Within mTASK, Hf2VPtSe6Te2 [Pm, monoclinic] is found to have a magnetization M of 0.11 μB per atom.

An isolated sheet of CdMn2Br6 [P-31m, trigonal] (1 layer) was studied in r2SCAN+rVV10, where its magnetization M equals 1.11 μB per atom.

VSnO4 [Cmmm, orthorhombic] was studied in PBEsol+SOC, where its magnetization M equals 0.17 μB per atom.

The (11-20) surface of Co2Pt2Ni3 [R3m] (5.2 Å film) was studied in GGA-PBEsol (remark: doubtful: the cell isn't fully relaxed), where its magnetization M equals 0.92 μB per atom.